Within r2SCAN, N on O's site next to Ti on Hf's site in monoclinic HfO2 (P21/c) (charge -1, on the O site with 4 Hf at 2.14 to 2.25 Å) is found to have a Bader charge of O (one atom 4.7 Å from the defect's centre) of -1.30 e.